compound	symmetry	system	method	result
FePtMn2Ni4	Amm2	-	DFT (PBEsol)	DOS near E_F (about ±0.4 eV) 1.157 states/eV per atom; spin polarization P close to the Fermi level -6.91 %; maximum atom-resolved spin moment 3.253 μ_B
monoclinic LaSc₂Rh₉	C2/m, monoclinic	Ni-on-Rh substitution (12-fold site), 1 in 27	optB88-vdW	DOS near E_F (about ±0.4 eV) 0.996 states/eV per atom
monoclinic ordered NbAs₀.₂₅P₀.₇₅	Cm, monoclinic	-	HSE06 hybrid DFT	DOS near E_F (about ±0.4 eV) 0.147 states/eV per atom
hexagonal V₃Se₄	P6₃/m, hexagonal	-	r2SCAN meta-GGA	DOS near E_F (about ±0.4 eV) 0.565 states/eV per atom
Ba2Au3Ga4Ge	P-4m2	-	r2SCAN meta-GGA	DOS near E_F (about ±0.4 eV) 0.467 states/eV per atom
trigonal HfZr₂Co₃	P3̄m1, trigonal	Mn-on-Zr substitution (site 1 of 3), 1 in 12	TM	DOS near E_F (about ±0.4 eV) 0.618 states/eV per atom; spin polarization P close to the Fermi level 53.50 %; net magnetic moment of the simulation cell (spin only) 20.79 μ_B; maximum atom-resolved spin moment 3.632 μ_B
orthorhombic Sc₈Bi₃SbS₄	Fmm2, orthorhombic	-	vdW-DF3-opt2	DOS near E_F (about ±0.4 eV) 0.541 states/eV per atom; mixing energy relative to Sc₂SbS and Sc₂BiS in the Pmmn structure 1.915 meV per atom
trigonal HgGeTe	P3m1, trigonal	-	HSEsol	DOS near E_F (about ±0.4 eV) 0.210 states/eV per atom
trigonal Co₅Ni₃Ag₂	P3m1, trigonal	Cd-on-Ag substitution (next to 6 Ag, 3 Co and 3 Ni), 25% Cd	r2SCAN meta-GGA	DOS near E_F (about ±0.4 eV) 0.763 states/eV per atom; spin polarization P close to the Fermi level -64.09 %; net magnetic moment of the simulation cell (spin only) 21.62 μ_B; maximum atom-resolved spin moment 1.912 μ_B
monoclinic ordered W₀.₅Mo₄.₅Ge₃	C2, monoclinic	neutral N interstitial defect, 32-atom cell	r2SCAN meta-GGA	DOS near E_F (about ±0.4 eV) 0.662 states/eV per atom
orthorhombic TaNb₂MoS₈	Pmm2, orthorhombic	-	DFT-LDA	DOS near E_F (about ±0.4 eV) 0.587 states/eV per atom
orthorhombic ScZr₇	Immm, orthorhombic	neutral O interstitial defect, 24-atom cell	r2SCAN meta-GGA	DOS near E_F (about ±0.4 eV) 0.853 states/eV per atom
monoclinic Ag₂Cu₇	C2/m, monoclinic	neutral Cu monovacancy (next to 3 Ag and 9 Cu), 27-atom cell	DFT (PBEsol)	DOS near E_F (about ±0.4 eV) 0.299 states/eV per atom
Ta3Pd7Au2	I4/mmm	-	N12	DOS near E_F (about ±0.4 eV) 0.513 states/eV per atom
hexagonal Pt₂B	P6₃/mmc, hexagonal	Mg-on-Pt substitution, 1 in 16	HISS+SOC	DOS near E_F (about ±0.4 eV) 0.315 states/eV per atom
orthorhombic Pd₃CuO₆	Cmmm, orthorhombic	-	DFT (PBEsol)	DOS near E_F (about ±0.4 eV) 0.345 states/eV per atom